Simulation summary

wurtzite AlN(11-20) slab, 6.3-Å-thick slab by GGA-PBEsol → CBM depth below vacuum 3.18 eV [lab value: AlN (P63mc): electron affinity = 1.9 eV]
diamond-cubic Ge(110) slab (Fd-3m), hydrogen-terminated film, 6.1 Å thick by r2SCAN meta-GGA → CBM depth below vacuum 3.18 eV
hexagonal LiO (P63/mmc), (11-20) surface, 7.9 Å film by GGA-PBE → CBM depth below vacuum 2.67 eV
Cd₂SeTe(11-20) slab (P3m1), 4.5-Å-thick slab by WC → CBM depth below vacuum 3.27 eV